Simulation summary

Compound; Symmetry; System; Theory; Remark; Result
SiH₃CH₃* dissociation to CH₃* and SiH₃* on Si-precovered, Si-terminated Mo₃Si(110) (8.9 added atoms/nm²); -; 1.35 nm² cell; harmonic transition-state theory on RPBE//rev-vdW-DF2; "the surface itself rearranges; the reactant is unbound in this method, so this means little"; "log10 of the rate constant of the forward reaction in s⁻¹ at 200 °C -7.0; log10 of the rate constant of the forward reaction in s⁻¹ at 300 °C -4.1; log10 of the rate constant of the forward reaction in s⁻¹ at 400 °C -2.0"
a-In–Ga–Zn–O with cation ratio In:Ga:Zn = 1:4:1; -; Ga atom (bonded to 5 O at 1.88 to 2.09 Å), defect-free, quenched sample 7; r²SCAN; "such values missed their lab check; a learned potential made the glass"; "⁷¹Ga C_Q -23.5 MHz; asymmetry parameter η of the electric field gradient tensor 0.59"
dititanium nitride; P4₂/mnm, #136; sulfur trapped by the nitrogen vacancy, S next to 6 Ti; r²SCAN; -; "lowest of the three local vibrational mode energies of S (host atoms fixed) 49 meV; energy quantum of the second-highest of the three localised sulfur vibrations with the host held fixed 58 meV; vibrational quantum hν of S in a rigid host (stiffest of three modes) 59 meV"
transition state of the gas-phase ligand exchange Mo(N(CH3)2)4 + Si2H6 → MoH(N(CH3)2)3 + CH3N(CH3)SiH2SiH3; -; triplet path, step 1 of 2; ωB97X-D3(BJ); -; "imaginary frequency magnitude 65 cm^-1; Mo–Si distance for the extra bond between the two reactants 2.89 angstrom; Mayer bond index of the additional Mo–Si bond joining the two reactants 0.21; Hirshfeld partial charge summed over the first reactant's atoms 0.12 e; Nα − Nβ on the first reactant fragment 1.95"